The (01-12) surface of Nb15Al3Sn2 [R-3] was studied in r2SCAN meta-GGA, where its specific surface energy equals 2.0 J m-2. A (111̄)-oriented surface of Ag₆Cu₂F₃₂K₅Tb [P2] was studied in r2SCAN meta-GGA, where its specific surface energy equals 0.3 J m-2. Within r2SCAN+rVV10, a (201)-oriented surface of Hg₂PoTe [Pbam] is found to have a specific surface energy of 0.3 J m-2. Within DFT (PBEsol), the (001) surface of CaNiN [P42/mmc] (no spin) is found to have a specific surface energy of 1.4 J m-2. Within r2SCAN meta-GGA, the (001) surface of Sc2Mn3Si [C2] is found to have a specific surface energy of 1.8 J m-2. A (100)-oriented surface of CsF₄Pd [C2/c] was studied in r2SCAN meta-GGA, where its specific surface energy equals 0.2 J m-2. Within r2SCAN meta-GGA, a (010)-oriented surface of AgCsI₂ [Cmc2₁] is found to have a specific surface energy of 0.1 J m-2. Within r2SCAN+rVV10, a (112)-oriented surface of cristobalite-type BO₄P is found to have a specific surface energy of 1.1 J m-2.